{"compound": "hydroxylated monoclinic HfO2(-111) with 2.3 terminal and 2.3 bridging OH/nm²", "system": "reaction O-H* + O-Sn(NMe2)3* → (O)2Sn(NMe2)2* + HNMe2 (later ligand exchange; following O-H* + Sn(NMe2)4 → O-Sn(NMe2)3* + HNMe2; the grafted Sn is bonded to two O of the surface), 1.31 nm² simulation cell", "method": "transition-state theory on RPBE//r²SCAN+rVV10", "remark": "r2SCAN+rVV10 missed its lab check on barriers", "log10(k/s⁻¹) at 100 °C": -1.8, "log10(k/s⁻¹) at 200 °C": 1.2, "log10(k/s⁻¹) at 300 °C": 3.2, "log10(k/s⁻¹) at 400 °C": 4.5}
{"compound": "OH-terminated amorphous Ta2O5 (4.7 OH nm⁻²)", "system": "etch step *Ta + *OH + HCl(g) + H2O(g) → *Ta-Cl + H2O(g) + H2O(g) (HCl turning OH into H2O, with H2O as the proton's relay), Ta site with six starting O neighbours at 1.90, 1.90, 1.90, 2.04, 2.09, 2.10 Å, cell area 1.27 nm²", "method": "r²SCAN+rVV10", "remark": "one patch of a glass that a learned potential made; the saddle covers only a later part of the step; the surface is metastable, as it has a lower form", "ΔE_ZPE, adsorbed reactant to TS [eV]": 0.07, "ΔZPE (separated reactants → TS) [eV]": 0.24}
{"compound": "cubic Y2O3", "space_group": "Ia-3, No. 206", "system": "hafnium–oxygen defect pair (Hf(Y)–O(i)), charge-state-specific ground-state geometry", "method": "DD-r²SCAN", "remark": "not checked against measurements", "lowest principal value of the elastic dipole tensor for q = -1, E_F = E_VBM (positive = expansive) [eV]": -3.3, "intermediate principal double-force moment of the defect (elastic dipole, positive = expansive), charge -1, Fermi level at the top of the valence band [eV]": 0.2, "largest principal elastic dipole component, q = -1, Fermi level referenced to and set at the VBM (positive sign for lattice dilation) [eV]": 2.5}
{"compound": "rhenium interstitial in amorphous WSi2", "system": "initial guess: largest voids, structure relaxed, mean across sites", "method": "RPBE on r²SCAN geometries", "remark": "not checked against measurements; a learned potential made the glass", "insertion energy relative to bulk Re [eV]": -0.51}
{"compound": "TaI5 on Si-terminated TaSi2(10-12) with 7.9 Cl atoms per nm² preadsorbed", "system": "periodic surface cell of 1.53 square nanometres", "method": "r²SCAN+rVV10//rev-vdW-DF2", "remark": "the same calculation in rev-vdW-DF2 missed its lab check on clean surfaces; the surface itself rearranges; the layer rearranges into a lower form than its reference; an adsorbed state may be short-lived; may include a further rebuilding of the surface", "adsorption energy, with more negative values meaning stronger binding [eV]": -0.63}
{"compound": "tetragonal SrTiO3", "space_group": "I4/mcm", "system": "Cr on Ti's site, charge -1, spin 3/2, about C1 symmetry, nucleus: Ti with 6 O at 1.91 to 2.02 Å, 3.88 Å from the atom with the most spin, mean of 3 alike", "method": "r²SCAN on HSE06 geometries", "remark": "some of the distortion may be the host's own; its structure isn't quite that of the measured centre", "N↑ − N↓ in the atom's Voronoi cell [electrons]": 0.019}
{"compound": "O vacancy whose neighbors include 2 N in place of 2 O, near the interface of a-HfO2 on a-In3GaZn2O8", "system": "a-In3GaZn2O8 side of interface 1, d = 0.5 Å", "method": "DFT (r2SCAN)", "remark": "one site in one model; shallow levels aren't counted; involves a charge at which two N have bonded as N2 or its anion; the defect moves or rebonds away from this site", "equilibrium charge state for E_F = E_VBM of a-In3GaZn2O8 [e]": 6, "stable charge state at the CBM of amorphous In3GaZn2O8 [e]": 5}
{"compound": "Ge vacancy near the SiO2/Si0.5Ge0.5(001) interface (Si0.5Ge0.5 strained to Si)", "system": "d = 9.0 Å into Si0.5Ge0.5, interface 2, 2 Ge + 2 Si neighbours bonded to the site, E_F at VBM of Si0.5Ge0.5, Ge reference", "method": "hybrid DFT (HSE06)", "remark": "one site in one model; a nearby site is lower; a lower state of another sort isn't counted; not converged with the cell's size; not checked against measurements", "defect formation energy E_f for q = -2 [eV]": 3.98}
{"compound": "Ru(10-10) surface carrying 17.4 adsorbed sulfur atoms per nm², with no termination before adsorption", "system": "in-plane supercell area: 0.92 nm2", "method": "r²SCAN+rVV10", "remark": "a rebuilt layer, which a real surface needn't reach; r2SCAN+rVV10's magnetism here may be an artefact", "mean Bader charge of added S bonded to 2 Ru [e]": -0.36, "mean S-Ru bond length for added sulfur bonded to 2 Ru [Å]": 2.202}
{"compound": "4H-SiC", "space_group": "P63mc", "system": "B on C's site next to interstitial F, 4H polytype, charge +2, on the C site with 4 Si at 1.89 Å, atom: B with 1 F at 1.41 Å and 2 Si at 1.90 Å, part of the defect", "method": "DFT (r2SCAN)", "B Bader charge q (ground state) [e]": -0.58}
{"compound": "amorphous InGaZnO4", "system": "Zn atom (neighbours O at 1.86, 1.94 and 2.02 Å; nearest metal Zn at 2.84 Å; 2.21 Å from the defect) at an O vacancy with one H 3.5 Å away (charge 0; as H on metal; the missing O was bonded to 1 In, 1 Ga and 2 Zn; the metals nearest to the vacant site are Zn at 1.6 Å, Ga at 2.1 Å, Zn at 2.2 Å, Zn at 2.2 Å and Zn at 3.6 Å)", "method": "DFT (r2SCAN)", "remark": "a learned potential made the glass; this form is never the stable one in HSE06", "integrated s spin density within the atom's PAW sphere [electrons]": 0.014, "n_p↑ − n_p↓ within the atomic PAW sphere [electrons]": 0.028, "net spin of d character in the atom's projector augmented-wave sphere [electrons]": 0.009}
{"compound": "NH2/NH-terminated β-Si3N4(0001) with 6.0 NH2 nm⁻² and 6.0 NH nm⁻²", "system": "N atom (in a molecule with no bond to the surface; bonded to C and Ta) of intact adsorbed Ta(NtBu)(NEt2)3, adsorption density 0.67 nm⁻²", "method": "r²SCAN on r²SCAN+rVV10 geometries", "ground-state q_Bader(N) [e]": -1.29, "Bader charge of N with the core hole (hole charge included) [e]": -1.15, "number of electrons gained by the adsorbate on core-hole formation from Bader analysis, which overestimates the charge transfer": 0.05}
{"compound": "Ge(111) with one chemisorbed hydrogen atom on every atop site", "system": "recoil ejection of Ge from the surface, Ge given 11.12 eV along the outward surface normal, 4 Ge-Ge bonds to the rest of the surface, Δz = 2.34 Å below the highest atom, 1.25 nm² cell, 0 K, single run", "method": "r²SCAN molecular dynamics", "E_kin,⊥ of the Ge atom at 9.72 fs [eV]": 10.08, "E_kin,⊥ of the Ge atom at 20.49 fs [eV]": 8.74, "E_kin,⊥ of the Ge atom at 29.98 fs [eV]": 8.17, "E_kin,⊥ of the Ge atom at 41.74 fs [eV]": 7.57, "E_kin,⊥ of the Ge atom at 54.09 fs [eV]": 6.55, "E_kin,⊥ of the Ge atom at 65.04 fs [eV]": 5.31}
{"compound": "wurtzite BeO with Mg on 16.7% of the cation sites", "system": "stress-free, one quasi-random Be40Mg8O48 cell, lowest unconstrained path found for polarization reversal in 48 formula units", "method": "HSE06 on r²SCAN+rVV10 geometries", "calculated energy band gap (at the transition state) [eV]": 7.58}
{"compound": "rocksalt MgO", "system": "boron–boron defect pair (B(Mg)–B(Mg)), charge -1, C2v symmetry, local vibrational mode: the 3rd highest of 5, shared by the defect's B and B", "method": "DFT (r2SCAN)", "remark": "its lab check passed, but had no case like this", "harmonic frequency shift Δω of the defect with a ¹⁰B–¹⁰B pair relative to ¹¹B–¹¹B [1/cm]": 25.6}
{"compound": "amorphous Ga2O3", "system": "O atom (bonded to 3 Ga; 3.14 Å from the defect) at interstitial H (charge -1; as a hydroxyl; nearest metals Ga at 2.4 Å, Ga at 2.4 Å, Ga at 2.5 Å, Ga at 3.0 Å and Ga at 3.2 Å)", "method": "DFT (r2SCAN)", "remark": "not checked against measurements; a learned potential made the glass; metals trap two of the electrons; without the cell's charged background, about 0.2 eV higher per unit of positive charge; with the core hole its sign may differ", "initial-state O 1s core-level binding energy shift relative to the O average in the defect-free film [eV]": -0.04, "ΔE_B(O 1s, initial state) with respect to the same site in the defect-free cell [eV]": 0.04}